Simulation summary

monoclinic HfZr2GeO8 (Cm) was studied in vdW-DF2, where its cell volume per atom equals 14.4 Å^3/atom.
Li5VSi2O8 (C2) was studied in PBE+U, where its cell volume per atom equals 10.9 Å^3/atom.
tetragonal Sc3Y2N5 (I4/mmm) was studied in PET-OMAD-S (machine-learned potential), where its bulk modulus B equals 180 GPa.
Within PBE, monoclinic Ba4SbNbS8 (C2/m) (-2.4% uniaxial strain along [010]) (remark: doubtful: the k-mesh, or the interpolation on it, may be too coarse) is found to have an average nearest-neighbor distance ⟨dNN⟩ of 2.672 angstrom, a shortest Ba–neighbor distance in the first coordination shell of 3.023 angstrom and a maximum first-shell bond length around barium of 3.589 angstrom.